Calculations on GaAl2PAs2 (space group Cm) with DFT (PBEsol) yield a distance from phosphorus to the closest atom in its first coordination shell of 2.365 Å and a first-shell P bond distance (max.) of 2.385 Å. With r2SCAN meta-GGA, we obtain for cristobalite-like BPO4 ([100] axis strained uniaxially by +0.5%) (remark: doubtful) a distance from phosphorus to the closest atom in its first coordination shell of 1.527 Å and a first-shell P bond distance (max.) of 1.527 Å. With DFT (PBE), we obtain for Ga3P2N (space group Cc, #9) a distance from phosphorus to the closest atom in its first coordination shell of 2.343 Å and a first-shell P bond distance (max.) of 2.411 Å. Calculations on ordered GaP0.875Sb0.125 (space group Cm, #8) with DFT (PBE) yield a distance from phosphorus to the closest atom in its first coordination shell of 2.337 Å and a first-shell P bond distance (max.) of 2.447 Å. With r2SCAN meta-GGA, we obtain for In3PAsSb (space group Cm, #8) a distance from phosphorus to the closest atom in its first coordination shell of 2.563 Å and a first-shell P bond distance (max.) of 2.603 Å. Calculations on sarcopside-type Ni3P2O8 with DFT (PBEsol) yield a distance from phosphorus to the closest atom in its first coordination shell of 1.535 Å and a first-shell P bond distance (max.) of 1.609 Å.